Calculations on the reaction AlCpCl* → Al(Cp)* + Cl* on Al/Rh-terminated RhAl(110) with harmonic transition-state theory on r2SCAN+rVV10//rev-vdW-DF2 (remark: the same calculation in rev-vdW-DF2 missed its lab check on barriers; an adsorbate's ring lies on the surface, and has nearly left its metal) yield a log10 of the forward rate constant in s⁻¹ at 200 °C of 5.2, a log10 of the forward rate constant in s⁻¹ at 300 °C of 6.8 and a log10 of the forward rate constant in s⁻¹ at 400 °C of 7.9.
Calculations on amorphous tin zinc oxide (Sn:Zn = 1:1 in atomic ratio) with interstitial hydrogen (sample #6, 155 atoms) with DFT-r2SCAN (remark: a learned potential made the glass; not checked against measurements; the RPA puts such levels lower in energy; the trap may ionise in a larger cell) yield a CTL (+1/-1) depth from the CBM, most stable site at each charge of -1.11 eV.
With DFT-r2SCAN, we obtain for GaAs (F-43m) with Y on 3.12% of the Ga sites (6.9×10²⁰ cm⁻³) (periodic array of neutral dopants, at the undoped r2SCAN lattice) (remark: not checked against measurements) a theoretical Eg(strained) − Eg(unstrained) for the dopant-induced lattice strain alone of -0.120 eV.
Calculations on polar orthorhombic (Pca21) HfO2 with Y on 6.25% of the cation sites and Nb on 6.25% of the cation sites ((001) layer under equibiaxial strain of +2%, one Hf28Y2Nb2O64 special quasi-random cell, domain-wall-free switching through Pbcm with oxygen displaced across the cation layers) with DFT-r2SCAN (remark: not checked against measurements) yield an energy barrier for polarization reversal of 184.3 meV per formula unit, a reaction energy of polarization switching, E_final − E_initial, without dopant rearrangement of 1.4 meV per formula unit and a spontaneous polarization Ps (half the switched charge along c) of 74.0 μC/cm².
Calculations on an In atom (bonded to 4 O; to 5 O without the defect; 2.46 Å from the defect) at an O vacancy (charge +2; the missing O was bonded to 4 In; nearest metals In at 2.3 Å, In at 2.5 Å, In at 2.6 Å, In at 2.9 Å and In at 3.2 Å) in non-crystalline In–Ga–Zn oxide with [In]:[Ga]:[Zn] = 3:2:1 with DFT-r2SCAN (remark: such values missed their lab check, which had only other elements; a learned potential made the glass) yield a nuclear quadrupole interaction constant C_Q(¹¹⁵In) of -272 MHz and an EFG asymmetry parameter η of 0.71.
With DFT-r2SCAN, we obtain for an H atom (neighbours Ga at 1.63 Å (which has 4 O), In at 2.06 Å (5 O); nearest O at 2.39 and 2.68 Å) at an O vacancy with one H 2.9 Å away (charge -1; as H on metal; the missing O was bonded to 2 In and 2 Ga; the metals nearest to the vacant site are Zn at 0.9 Å, In at 2.2 Å, In at 2.4 Å, Ga at 2.6 Å and Zn at 3.4 Å) in non-crystalline In–Ga–Zn oxide with [In]:[Ga]:[Zn] = 2:3:1 (remark: such values missed their lab check, which had only other elements; a learned potential made the glass; metals trap two of the electrons, and in HSE06 such forms are almost never as stable as charge +1) a ²H quadrupolar coupling constant (C_Q) of 0.058 MHz and an EFG asymmetry parameter η of 0.40.
Calculations on the elementary reaction SiClN(CH3)2* → N(CH3)2* + SiCl* on the Sc–Si termination of ScSi(010) (indices for a cell with c < a < b) with harmonic transition-state theory on optB88-vdW//rev-vdW-DF2 (remark: the same calculation in rev-vdW-DF2 missed its lab check on barriers; further bonds break past the saddle) yield a log10 of the forward rate constant in s⁻¹ at 200 °C of 6.9, a log10 of the forward rate constant in s⁻¹ at 300 °C of 8.0 and a log10 of the forward rate constant in s⁻¹ at 400 °C of 8.7.
Calculations on an O atom (bonded to 1 In and 2 Ga; 2.58 Å from the defect) at interstitial H (charge -1; as a hydroxyl; nearest metals In at 2.4 Å, Ga at 2.5 Å, Ga at 2.7 Å, In at 2.8 Å and In at 2.8 Å) in non-crystalline In–Ga–Zn oxide with [In]:[Ga]:[Zn] = 1:4:1 with DFT-r2SCAN (remark: not checked against measurements; a learned potential made the glass; metals trap two of the electrons, and in HSE06 such forms are almost never as stable as charge +1; includes a lasting rearrangement of the glass; without the cell's charged background, about 0.2 eV higher per unit of positive charge; with the core hole its sign may differ) yield an initial-state O 1s core-level binding energy shift relative to the O average in the defect-free film of 0.00 eV and an O 1s binding energy shift in the initial-state approximation, relative to the same atom without the defect of -0.38 eV.
Calculations on Ga on Si's site near the interface of Si3N4 on the polar faces of Al0.25Ga0.75N (0.8 Å into the amorphous Si3N4 from interface 2, the N face, (000-1), of Al0.25Ga0.75N against Si3N4, at a site bonded to 4 N) with DFT-HSE06 (remark: one site in one model; this method missed its lab check) yield a vertical CTL from q = 0 to q = -1 with respect to the Al0.25Ga0.75N VBM of 1.99 eV, a structural relaxation energy after vertical charging, q = 0 to q = -1 of 0.96 eV and an offset ΔQ of the potential energy minima in the configuration coordinate diagram, 0/-1 of 2.0 amu^½ Å.
Calculations on erbium incorporated on the strontium sublattice in cubic perovskite STO with DFT-HSE06 yield a r_min(Er–O), charge state q = +1 of 2.34 Å and an Er displacement from the ideal lattice site, charge state +1 of 0.40 Å.
Calculations on a pair made of gallium incorporated on the silicon sublattice and magnesium incorporated on the silicon sublattice in 4H-silicon carbide (4H polytype, charge 0, spin 3/2, on the hexagonal site of Si and the quasi-cubic site of Si, about Cs symmetry, nucleus: Si with 4 C at 1.82 to 1.89 Å, 1.82 Å from the atom with the most spin, mean of 2 alike) with DD-PBE0 on HSE06 geometries (remark: the isotropic part lacks core polarization) yield a ²⁹Si isotropic hyperfine coupling constant of 9.59 MHz and a ²⁹Si anisotropic hyperfine parameter b (with A∥ = a + 2b) of -0.42 MHz.
With DFT-r2SCAN, we obtain for an In atom (bonded to 6 O; 3.91 Å from the defect) at two interstitial H from a split H2 (charge 0; as one H on metal and a hydroxyl; the metals nearest to either H are Zn at 1.6 Å, Zn at 1.9 Å, Ga at 2.3 Å, Zn at 2.5 Å and In at 2.7 Å) in non-crystalline In–Ga–Zn oxide with [In]:[Ga]:[Zn] = 3:1:2 (remark: not checked against measurements; a learned potential made the glass; includes a lasting rearrangement of the glass; with the core hole its sign may differ) an initial-state In 1s core-level binding energy shift relative to the In average in the defect-free film of 0.00 eV and an In 1s binding energy shift in the initial-state approximation, relative to the same atom without the defect of 0.29 eV.